Simulation summary

Task: estimate the ωB97M-V//r2SCAN+rVV10 result for the reaction Al* + 3 F* + 3 HCl(g) → Al vacancy + AlCl3(g) + 3 HF(g) at a top Al atom (originally bonded to 2 O and 2 F) on amorphous Al2O3 with 7.2×10¹⁴ F atoms/cm² (1.11 nm² supercell) (remark: r2SCAN+rVV10 missed its lab check on which materials etch; one patch of a glass that a learned potential made; the surface is metastable, as it has a lower form).
Answer: overall reaction energy per atom removed 3.81 eV

Task: estimate the ωB97M-V//ωB97X-D3(BJ) result for the gas-phase dissociation MoCl4(NCMe) → MoCl4 + MeCN (NCMe: acetonitrile) (remark: not checked against measurements).
Answer: bond dissociation energy at 0 K 0.82 eV

Q: What does HSE06 on r2SCAN geometries give for an O atom (bonded to 2 In and 1 Zn; 2.83 Å from the defect) at interstitial H (charge -1; as H on metal; nearest metals Ga at 1.6 Å, In at 2.9 Å, Zn at 2.9 Å, In at 3.1 Å and Zn at 3.1 Å) in low-density amorphous InGaZnO4 (4.75 g/cm³) (remark: such values missed their lab check; a learned potential made the glass; the structure isn't a minimum in HSE06; usually not the lowest form at this charge; includes a lasting rearrangement of the glass)?
A: The quadrupole coupling C_Q of ¹⁷O is 5.38 MHz.

Task: estimate the r²SCAN result for Mo on Si's site in 3C-SiC in F-43m (in its lowest form at each charge) (remark: not checked against measurements).
Answer: transition level above valence band (+1/0) 0.92 eV, pressure coefficient of the transition level's height above the valence band (+1/0) 9 meV/GPa and pressure coefficient of the transition level's depth below the conduction band (+1/0) -12 meV/GPa